{"formula": "isolated system of one neutral technetium atom and one neutral platinum atom", "case": "zero of energy at infinitely separated atoms, lowest electronic state obtained", "xc": "scalar-relativistic PBE0", "remark": "not checked against measurements", "interaction energy at a separation of 0.4 Å [eV]": 7629.7, "interaction energy at a separation of 0.45 Å [eV]": 5302.6, "interaction energy at a separation of 0.5 Å [eV]": 3761.9, "interaction energy at a separation of 0.6 Å [eV]": 2042.8, "interaction energy at a separation of 0.7 Å [eV]": 1178.4, "interaction energy at a separation of 0.8 Å [eV]": 689.9}
{"formula": "an isolated pair of neutral He and Sn atoms", "case": "lowest electronic state found, relative to the separate atoms", "xc": "scalar-relativistic ωB97M-V", "remark": "not checked against measurements", "interaction energy at a separation of 2.4 Å [eV]": 0.075, "interaction energy at a separation of 2.6 Å [eV]": 0.022}
{"formula": "an isolated pair of neutral Cr and Ga atoms", "case": "lowest electronic state found, relative to the separate atoms", "xc": "scalar-relativistic r2SCAN", "remark": "not checked against measurements", "interaction energy at a separation of 1.2 Å [eV]": 38.96, "interaction energy at a separation of 1.3 Å [eV]": 25.08, "interaction energy at a separation of 1.4 Å [eV]": 16.24, "interaction energy at a separation of 1.5 Å [eV]": 10.59, "interaction energy at a separation of 1.6 Å [eV]": 6.794, "interaction energy at a separation of 1.8 Å [eV]": 2.306}
{"formula": "isolated system of one neutral boron atom and one neutral argon atom", "case": "zero of energy at infinitely separated atoms, lowest electronic state obtained", "xc": "scalar-relativistic MP2", "remark": "not checked against measurements", "interaction energy at a separation of 0.3 Å [eV]": 965.9, "interaction energy at a separation of 0.35 Å [eV]": 672.4, "interaction energy at a separation of 0.4 Å [eV]": 483.1, "interaction energy at a separation of 0.45 Å [eV]": 358.5, "interaction energy at a separation of 0.5 Å [eV]": 274.7, "interaction energy at a separation of 0.6 Å [eV]": 173.7}
{"formula": "isolated system of one neutral gallium atom and one neutral tantalum atom", "case": "zero of energy at infinitely separated atoms, lowest electronic state obtained", "xc": "scalar-relativistic CCSD(T)", "remark": "not checked against measurements", "interaction energy at a separation of 0.9 Å [eV]": 269.7}
{"formula": "isolated system of one neutral argon atom and one neutral cadmium atom", "case": "zero of energy at infinitely separated atoms, lowest electronic state obtained", "xc": "scalar-relativistic Hartree-Fock", "remark": "not checked against measurements", "interaction energy at a separation of 2.2 Å [eV]": 2.517, "interaction energy at a separation of 2.4 Å [eV]": 1.512, "interaction energy at a separation of 2.6 Å [eV]": 0.937, "interaction energy at a separation of 2.8 Å [eV]": 0.591, "interaction energy at a separation of 3 Å [eV]": 0.375, "interaction energy at a separation of 3.25 Å [eV]": 0.212}
{"formula": "isolated system of one neutral hydrogen atom and one neutral aluminum atom", "case": "zero of energy at infinitely separated atoms, lowest electronic state obtained", "xc": "scalar-relativistic r2SCAN", "remark": "not checked against measurements", "interaction energy at a separation of 1.2 Å [eV]": -0.949, "interaction energy at a separation of 1.3 Å [eV]": -1.949}
{"formula": "isolated system of one neutral selenium atom and one neutral molybdenum atom", "case": "zero of energy at infinitely separated atoms, lowest electronic state obtained", "xc": "scalar-relativistic PBE0", "remark": "not checked against measurements", "interaction energy at a separation of 0.3 Å [eV]": 8975.9, "interaction energy at a separation of 0.35 Å [eV]": 5998.5, "interaction energy at a separation of 0.4 Å [eV]": 4170.3, "interaction energy at a separation of 0.45 Å [eV]": 3026.6, "interaction energy at a separation of 0.5 Å [eV]": 2196.8, "interaction energy at a separation of 0.6 Å [eV]": 1163.7}